Simulation summary

formula & system & theory & remark & XPS chemical shift of Ru 3d5/2 from the substrate component [eV] & initial-state contribution to the Ru 3d5/2 core-level shift relative to the substrate peak [eV] & Ru 3d5/2 XPS shift due to final-state effects, measured from the substrate's own peak [eV] \\
\hline
bare RuAl(110) & surface Ru atom (bonded to 6 Al and 4 Ru, and to O of the adsorbate; level with the adsorbate-free surface's top heavy atom) beside intact adsorbed CF3COOH, coverage 1.00 per nm² & r²SCAN ΔSCF on r²SCAN+rVV10 geometries & its lab check passed, but had no case like this & -0.02 & 0.11 & -0.13 \\